amorphous Si63Sr21Y9Ca7 oxynitride with 17% N by r2SCAN with HSE06's shift (remark: a learned potential made the glass) => computed Tauc band gap 5.49 eV, index of refraction at 633 nm 1.696
glassy HfO2-La2O3-ZrO2 (molar ratio 56.6:15.6:27.7) by r2SCAN with HSE06's shift (remark: a learned potential made the glass) => computed Tauc band gap 5.39 eV, index of refraction at 633 nm 2.094
glassy Ta2O5-Y2O3-ZrO2 (molar ratio 47.9:23.1:29.1) by r2SCAN with HSE06's shift (remark: a learned potential made the glass) => computed Tauc band gap 4.88 eV, index of refraction at 633 nm 2.092
glassy HfO2-Ta2O5-Al2O3 (molar ratio 85.7:8.6:5.7) by r2SCAN with HSE06's shift (remark: a learned potential made the glass) => computed Tauc band gap 5.13 eV, index of refraction at 633 nm 2.089
amorphous Ge32Te40Se28 by r2SCAN with HSE06's shift (remark: a learned potential made the glass; this method failed a lab check: Tauc gap, between like materials) => computed Tauc band gap 0.809 eV
glassy Se65Ge35 by r2SCAN with HSE06's shift (remark: a learned potential made the glass; this method failed a lab check: Tauc gap, between like materials) => computed Tauc band gap 1.35 eV
amorphous In12Te71S11Se6 by r2SCAN with HSE06's shift (remark: a learned potential made the glass; this method failed a lab check: Tauc gap, between like materials) => computed Tauc band gap 0.575 eV
amorphous Ti45Al42Hf13 oxide by r2SCAN with HSE06's shift (remark: a learned potential made the glass) => computed Tauc band gap 4.23 eV, index of refraction at 633 nm 2.067